DFT results

Q: What does mBEEF give for the Ta_Hf defect in HfNb2Mo (space group F-43m) (1 of 8 replaced)?
A: The electronic DOS in a window of about ±0.4 eV centered on the Fermi energy is 1.322 states/eV per atom.

Q: What does TM give for YRhAu2 (space group P4/mmm)?
A: The electronic DOS in a window of about ±0.4 eV centered on the Fermi energy is 0.189 states/eV per atom.

Q: What does r²SCAN give for the I_Se defect in La4PtSeS2 (space group P2/m) (1 of 4 replaced)?
A: The electronic DOS in a window of about ±0.4 eV centered on the Fermi energy is 0.644 states/eV per atom.

Task: estimate the r²SCAN result for Ag substituting for Ir in Ca3Ir4Si4 (space group I-42m) (1 in 12).
Answer: electronic DOS in a window of about ±0.4 eV centered on the Fermi energy 0.313 states/eV per atom

Task: estimate the HSE result for the Zn_In defect in MgCu4In (space group F-43m) (1 of 4 replaced).
Answer: electronic DOS in a window of about ±0.4 eV centered on the Fermi energy 0.332 states/eV per atom

Task: estimate the HSE12s result for LaPdGa (space group P-6m2).
Answer: electronic DOS in a window of about ±0.4 eV centered on the Fermi energy 0.636 states/eV per atom

Q: What does GGA-PBEsol give for the Ca_Ti defect in Ti2InN MAX phase (1 of 16 replaced)?
A: The electronic DOS in a window of about ±0.4 eV centered on the Fermi energy is 0.513 states/eV per atom.

Q: What does AM05 give for Co substituting for Mn in VMoMn4 (space group F-43m) (1 in 16)?
A: The electronic DOS in a window of about ±0.4 eV centered on the Fermi energy is 1.420 states/eV per atom.

Q: What does r2SCAN+D3(BJ) give for Te substituting for Se in TaMoS3Se (space group R3m) (1 in 4)?
A: The electronic DOS in a window of about ±0.4 eV centered on the Fermi energy is 0.365 states/eV per atom.

Task: estimate the r²SCAN result for MnFeIrAl (space group R3m).
Answer: electronic DOS in a window of about ±0.4 eV centered on the Fermi energy 0.695 states/eV per atom, spin polarization near the Fermi level -20.96 % and maximum local spin moment 3.438 μB

Q: What does r2SCAN+SOC give for the Nb_Ta defect in TaCuGa2 (space group P4/mmm) (1 of 8 replaced)?
A: The electronic DOS in a window of about ±0.4 eV centered on the Fermi energy is 0.208 states/eV per atom.

Task: estimate the HSE03 result for the P_N defect (site 1 of 4) in InAl2N2As (space group Cm) (1 of 12 replaced).
Answer: electronic DOS in a window of about ±0.4 eV centered on the Fermi energy 0.034 states/eV per atom

Task: estimate the BEEF-vdW result for the V_Sc^{0} defect (next to 3 As, 2 S and 1 Se) in Sc4As2SeS (space group P2/m) (32 atoms/cell).
Answer: electronic DOS in a window of about ±0.4 eV centered on the Fermi energy 0.337 states/eV per atom

Q: What does GGA-PBEsol give for Fe2Co4Pd3Pt3 (space group Cm)?
A: The electronic DOS in a window of about ±0.4 eV centered on the Fermi energy is 1.103 states/eV per atom, the spin polarization near the Fermi level is -52.05 %, the maximum local spin moment is 2.830 μB and the ΔE_mix vs. P3m1 FeCo2Pd3 and P3m1 FeCo2Pt3 is -8.019 meV atom⁻¹.

Task: estimate the LDA result for a neutral vanadium-on-Ir antisite defect in V6IrGa (space group Pm-3) (32 atoms/cell).
Answer: electronic DOS in a window of about ±0.4 eV centered on the Fermi energy 0.984 states/eV per atom

Task: estimate the rev-vdW-DF2 result for HfNbCN (space group P4mm).
Answer: electronic DOS in a window of about ±0.4 eV centered on the Fermi energy 0.354 states/eV per atom

Q: What does GGA-PBEsol give for the Pd_Ni defect (next to 8 Al, 4 Ir, 1 Ni and 1 Pt) in IrPtNi2Al4 (space group Cm) (1 of 8 replaced)?
A: The electronic DOS in a window of about ±0.4 eV centered on the Fermi energy is 0.428 states/eV per atom.

Task: estimate the r2SCAN+D3(BJ) result for Cu substituting for Zn in Ti3ZnN (space group Cmcm) (25% Cu).
Answer: electronic DOS in a window of about ±0.4 eV centered on the Fermi energy 0.658 states/eV per atom

Q: What does HSE give for the Si_As defect in Pd5CuAs (space group P4/mmm) (1 of 4 replaced)?
A: The electronic DOS in a window of about ±0.4 eV centered on the Fermi energy is 0.334 states/eV per atom.

Task: estimate the HSE result for In substituting for Au in Y2Rh3Au (space group R-3m) (1 in 4).
Answer: electronic DOS in a window of about ±0.4 eV centered on the Fermi energy 0.584 states/eV per atom

Task: estimate the r2SCAN+SOC result for Ge2Si3C3 (space group Pm).
Answer: electronic DOS in a window of about ±0.4 eV centered on the Fermi energy 0.173 states/eV per atom

Q: What does vdW-DF2 give for a neutral Pd vacancy (site 3 of 4) in Hf2Pd9Bi (space group P4/mmm) (24-atom cell)?
A: The electronic DOS in a window of about ±0.4 eV centered on the Fermi energy is 0.363 states/eV per atom.

Task: estimate the r²SCAN result for a vanadium-for-Mo substitution in Ti2MoPd (space group P4/mmm) (1 of 8 replaced).
Answer: electronic DOS in a window of about ±0.4 eV centered on the Fermi energy 0.737 states/eV per atom

Task: estimate the r²SCAN result for Ce3InC (space group R-3m).
Answer: electronic DOS in a window of about ±0.4 eV centered on the Fermi energy 1.181 states/eV per atom, spin polarization near the Fermi level 48.08 % and maximum local spin moment 0.726 μB

Q: What does r²SCAN give for the V_Si^{0} defect (next to 6 Cu and 3 Mg) in MgCuSi (space group P31m) (27 atoms/cell)?
A: The electronic DOS in a window of about ±0.4 eV centered on the Fermi energy is 0.345 states/eV per atom.

Task: estimate the BEEF-vdW result for Th5Pb3 (space group P63/mcm).
Answer: electronic DOS in a window of about ±0.4 eV centered on the Fermi energy 1.065 states/eV per atom

Task: estimate the HSE12s result for the Sc_Pt defect in Cu3Au-type TiPt3 (Sc doping level: 16.7%).
Answer: electronic DOS in a window of about ±0.4 eV centered on the Fermi energy 0.639 states/eV per atom

Q: What does OFR2 give for RuCo7Si8 (space group R3)?
A: The electronic DOS in a window of about ±0.4 eV centered on the Fermi energy is 0.542 states/eV per atom.

Task: estimate the GGA-PBEsol result for Ti4MnSe8 (space group R-3m) (remark: doubtful).
Answer: electronic DOS in a window of about ±0.4 eV centered on the Fermi energy 0.521 states/eV per atom and spin polarization near the Fermi level 1.97 %

Q: What does r2SCAN-L give for the C_i^{0} defect in Y5PdAl4 (space group P4/mmm) (40 atoms/cell)?
A: The electronic DOS in a window of about ±0.4 eV centered on the Fermi energy is 0.480 states/eV per atom.

Task: estimate the r²SCAN result for Ti5Si2Bi (space group Fmmm).
Answer: electronic DOS in a window of about ±0.4 eV centered on the Fermi energy 0.959 states/eV per atom

Q: What does r2SCAN+SOC give for MgPt12Ga3 (space group P4/mmm)?
A: The electronic DOS in a window of about ±0.4 eV centered on the Fermi energy is 0.607 states/eV per atom.